compound & symmetry & case & theory & remark & γ_surf [J/m2] \\
\hline
Si3C2Ge & I-4m2 & (100) surface, 8.1 Å film & PET-OMAD-S (machine-learned potential) & - & 1.40 \\
(111) Mg2Si surface & Fm-3m & 7.3 Å slab & RPBE & doubtful: it includes the strain energy of another functional's geometry & 0.54 \\
(11-20) Cs2GeCS surface & P-6m2 & 5.3 Å slab & PET-OMAD-S (machine-learned potential) & - & -0.36 \\
(11-20) AlBN2 surface & R3m & 8.6 Å slab & DFT (PBE) & - & 1.13 \\
(110) ordered Hf0.5Ti0.5C surface & P4/mmm & 4.5 Å slab & PW91 & doubtful: it includes the strain energy of another functional's geometry & 1.67 \\
akimotoite (MgSiO3) & R-3 & (0001) surface, 9.1 Å film & SevenNet-0 (machine-learned potential) & - & 0.98 \\
Ta2NbAl9 & C2/m & (100) surface, 4.2 Å film & DFT-LDA & - & 2.46 \\
(100) FeCoPd surface & I4mm & 4.2 Å slab & PET-OMat-S (machine-learned potential) & - & 1.89 \\
(0001) WMo2 surface & P-3m1 & 8.2 Å slab & r2SCAN meta-GGA & - & 3.36 \\
K4HgP2 & R-3m & (11-20) surface, 14.0 Å film & DFT (PBEsol) & - & 0.31 \\
(110) Li2SiO3 surface & Cmc21 & 13.7 Å slab & PBE+D3(BJ) & doubtful: it includes the strain energy of another functional's geometry & 1.82 \\
(001) W2MoSi6 surface & C222 & 13.2 Å slab & optB88-vdW & doubtful: it includes the strain energy of another functional's geometry & 2.08 \\
(11-20) K4ZnAs2 surface & R-3m & 8.5 Å slab & DFT (PBEsol) & - & 0.32 \\
(110) AlN surface & F-43m & 4.7 Å slab & WC & - & 2.51 \\
(11-20) AuAlTe2 surface & P3m1 & 8.8 Å slab & BLYP & doubtful: it includes the strain energy of another functional's geometry & -0.21 \\
(010) TiTaSi4 surface & Amm2 & 7.1 Å slab & DFT (PBEsol) & doubtful: it includes the strain energy of another functional's geometry & 2.01 \\
(100) Cu3Al4 surface & C2/m & 13.0 Å slab & MACE-MPA-0 (machine-learned potential) & - & 0.95 \\
orthorhombic Cu2GeSe3 & Imm2 & (010) surface, 17.8 Å film & DFT (PBE) & - & 0.23 \\
Au5CuSn6 & C2/m & (100) surface, 19.8 Å film & MACE-MPA-0 (machine-learned potential) & - & 0.54 \\
(110) TiWRuCu surface & P4mm & 4.4 Å slab & MACE-MPA-0 (machine-learned potential) & - & 1.73 \\
(11-20) CoFe surface & P-6m2 & 4.8 Å slab & DFT (PBE) & doubtful: it includes the strain energy of another functional's geometry & 2.86 \\
(11-20) NaNCO surface & R3m & 3.5 Å slab & DFT-LDA & - & 0.27 \\
NiCdSn2 & P-3m1 & (10-10) surface, 3.7 Å film & DFT (PBEsol) & - & 0.83 \\
(10-10) cinnabar-type CdTe surface & - & 13.3 Å slab & SevenNet-l3i5 (machine-learned potential) & - & 0.28 \\
thortveitite-type In2Ge2O7 & C2/m & (110) surface, 5.2 Å film & DFT (PBEsol) & - & 0.98 \\
(001) Mo2CoS4 surface & C2/m & 16.1 Å slab & DFT (PBE) & - & 1.90 \\
(100) TiSi surface & Cmmm & 10.9 Å slab & PET-OMAD-S (machine-learned potential) & - & 1.66 \\
(010) WMo2C3 surface & Cm & 8.7 Å slab & PET-OMat-S (machine-learned potential) & - & 3.52 \\
(001) Ni2AuSn surface & Cmcm & 4.3 Å slab & DFT (PBEsol) & - & 1.23 \\
(11-20) CoCu surface & P-6m2 & 7.4 Å slab & MEAM (force field) & - & 1.69 \\
Zn5S3Se2 & R3m & (11-20) surface, 7.7 Å film & DFT (PBEsol) & - & 0.43 \\
(11-20) ordered Hf0.5Zr0.5RuSb surface & R3m & 8.8 Å slab & DFT (PBE) & doubtful: it includes the strain energy of another functional's geometry & 1.45 \\